First-principles data

crystal; method; shortest distance from Si to its first shell of neighbours [Å]; longest distance from Si to its first shell of neighbours [Å]
shirokshinite (KNaMg2Si4O10F2); r²SCAN; 1.585; 1.650
β-Lu2Si2O7; r²SCAN; 1.622; 1.633